Calculated properties

compound, space group, system, functional, remark, result
lithium niobium oxide (Li₅NbO₅), "C2/m, no. 12", -, HSE06, -, "κph(300 K) along a from HSE06 Boltzmann transport calculations 2.30 W/m·K; κph,b (300 K, HSE06 BTE) 5.41 W/m·K; phonon thermal conductivity along c at 300 K from Boltzmann transport calculations with the HSE06 hybrid functional 2.50 W/m·K; phonon mean free path at 50% cumulative lattice thermal conductivity at 300 K (BTE, HSE06) 5.7 nm; mean phonon thermal conductivity κph at 300 K for isotopically pure material (Boltzmann transport, HSE06) 3.43 W/m·K; relative contribution of four-phonon processes to the scattering of heat-carrying modes at 300 K, from the Boltzmann transport equation with HSE06 19.7 %"
YBiTe3, Fddd, "temperature: 600, bands: hse06, carriers: holes, doping: 19", "strained cells' levels (r²SCAN, without spin-orbit coupling)", -, hole deformation potential 1.6 eV
Ca₂Hf₂N₃O, "R3̄m, no. 166", -, "a learned potential, on a structure that the potential relaxed and DFT didn't", -, "equilibrium volume V0 from ML force field relaxation only (no DFT relaxation) 12.71 Å^3/atom; E_f (MLIP energy and geometry, not DFT-relaxed) -2.034 eV/atom; MLIP energy above competing phases (MLIP-relaxed structure, no DFT relaxation) 138 meV/atom"
thallium strontium silver telluride (TlSr₆Ag₃Te₁₄), "P6₃/mcm, no. 193", temperature: 300, Boltzmann equation in r²SCAN+rVV10, -, mean relative phonon linewidth at 300 K (dispersion-corrected r2SCAN) 4.4 %; relative coherence contribution to the lattice thermal conductivity at 300 K (dispersion-corrected r2SCAN) 40 %
silver cadmium aluminum sulfide (AgCd₂AlS₄), "I4̄2m, no. 121", -, r2SCAN, -, density 4.35 g/cm3; energy relative to competing phases 0 meV/atom; cohesion energy 3.41 eV/atom
lanthanum platinum telluride (LaPtTe), "Pnma, no. 62", -, r2SCAN, -, cell volume per atom 27 Å^3/atom
lead indium sulfide (PbIn₂S₄), "Pnma, no. 62", -, r2SCAN, -, electronic dielectric constant 9.15; lowest optical phonon frequency 24 1/cm; highest phonon frequency at Γ with the non-analytical term correction 328 1/cm; highest principal index of refraction 3.03; average Born effective charge of In 3.99 e
FN₂Ti₂, "C2/m, no. 12", -, r2SCAN, -, rigidity modulus 108 GPa; modulus of elasticity 264 GPa
Ba₂AgBi intermetallic, "Fm3̄m, no. 225", -, r2SCAN, -, rigidity modulus 17 GPa; modulus of elasticity 43 GPa
MgZrRhTl, F-43m, -, r2SCAN, -, E_f -0.3 eV/atom
strontium copper oxide (SrCu₂O₄), "Ibam, no. 72", -, r²SCAN+U, -, rigidity modulus 31 GPa; modulus of elasticity 77 GPa
O₁₂Si₃Ta₂Tl₂, "P2₁3, no. 198", -, r2SCAN, -, E_f -2.8 eV/atom
ClDyI₃In, "P2₁/c, no. 14", -, HSE06, 4f levels left out, calculated lowest direct bandgap 3.50 eV; calculated Eg^SOC 3.30 eV
Ca₂TlIn intermetallic, "Fm3̄m, no. 225", (111) facet, r2SCAN, -, surface energy σ 0.7 J m⁻²
titanium vanadium boride (TiV₃B₄), "Pmm2, no. 25", -, PBEsol, -, rigidity modulus 232 GPa; modulus of elasticity 541 GPa
MnO₆SiSn, "P312, no. 149", temperature: 300, r²SCAN+U, without scattering by spins, "largest principal value of the r2SCAN+U BTE lattice thermal conductivity tensor at 300 K 33.95 W/m·K; average κL at 300 K without isotope scattering (r2SCAN+U, phonon BTE) 34.82 W/m·K; a-axis lattice thermal conductivity κ_lat at 300 K (r2SCAN+U, phonon BTE) 33.95 W/m·K; κ_lat,b (300 K, BTE, r²SCAN+U) 33.95 W/m·K; lattice thermal conductivity along the c axis at 300 K (BTE, r2SCAN+U) 33.03 W/m·K"
K₁₄Cu₃₀Au₁₅ intermetallic, "P4/mmm, no. 123", "wavelength: 633, thickness: 10", PBEsol, -, b* -10; C* 10; solar absorptivity of a planar surface 49 %; visible light transmittance of a film 10 nm thick 40 %; energy width of the hyperbolic regime 0.05 eV; absolute reflectance anisotropy between polarizations at 633 nm 7 points
BaLaZrTiN4, P4mm, -, "r²SCAN+rVV10, for the best-conducting or the mean polarisation", above a zero of ε1 at 0.75 eV that is too damped to count, lowest plasmon resonance energy (max-conductivity or avg. polarization) 1.57 eV
ClNa₄O₁₂V₃Zn₃, "P4̄3n, no. 218", -, HSE06, -, calculated energy gap 5.1 eV
CdS₂Sb₂Se₂, "C2/m, no. 12", -, r²SCAN+D4, -, cell volume per atom 27 Å^3/atom
CdTe (cadmium telluride), -, -, "r²SCAN+rVV10 with the gap of HSE06, with independent particles", -, 193 nm k value of the film 1.98; n_film(193 nm) 2.01
lithium thallium gallium fluoride (LiTl₂GaF₆), "Fm3̄m, no. 225", -, r2SCAN, -, density 7.19 g/cm3; energy relative to competing phases 10 meV/atom; cohesion energy 3.97 eV/atom
lithium strontium germanide (LiSr₂Ge₆), "Amm2, no. 38", -, r2SCAN, -, second-highest principal plasma energy divided by the highest 0.95; solar absorptivity of a planar surface 35 %; visible light transmittance of a film 10 nm thick 39 %; negative of the ratio of the real to the imaginary part of the permittivity at 633 nm 0.37; reflectance at 633 nm 65 %; absolute reflectance anisotropy between polarizations at 633 nm 38 points
magnesium zinc phosphide (Mg₂ZnP₂), "P3m1, no. 156", -, r2SCAN, -, calculated lowest direct bandgap 1.88 eV
orthorhombic copper germanide, -, -, r2SCAN, -, cell volume per atom 12 Å^3/atom
Y2CS, P63/mmc, "wavelength: 850, thickness: 600, diameter: 5, bias: 1.2, gap: HSE06, bands: hse06, electron mobility: 120", a device simulation on DFT inputs, with an input set by hand, photodiode electron mobility μn 120.0 cm²/Vs
lanthanum indium gallium oxide (La₂InGaO₆), "P2₁/c, no. 14", -, HSE06, -, net spin moment 0.0 μB per atom
Ag₂CuGe₂P₆Si₃, "I4̄2m, no. 121", -, r2SCAN, -, incompressibility 82 GPa
Zn2SeS, R3m, -, r2SCAN, -, calculated lowest direct bandgap 2.03 eV
Ruddlesden-Popper Ba₂O₄Zr, "I4/mmm, no. 139", -, HSE06, -, calculated energy gap 4.6 eV
Sc3AlB, Pm-3m, (221) surface, r2SCAN, -, work function 3.5 eV
iron rhodium oxide (FeRh₃O₆), "R3, no. 146", -, "PBEsol+U, on the structure from r²SCAN+U", -, electronic dielectric constant 17.52